Simulation summary

| Compound | Case | Functional | Remark | Reflected Xe kinetic energy [eV] | Xe energy retention on reflection [%] | Outgoing angle of the reflected xenon atom with respect to the surface normal [degrees] | Angular deflection of the scattered xenon from its initial direction [degrees] |
|---|---|---|---|---|---|---|---|
| bare W(110) | one impact of a neutral 25 eV Xe atom, incident along the normal, on a line that passes 0.87 Å from W at the top and 0.84 Å from W 2.1 Å below the top, slab at 0 K | r2SCAN molecular dynamics | one trajectory, not a mean | 5.15 | 20.6 | 26 | 154 |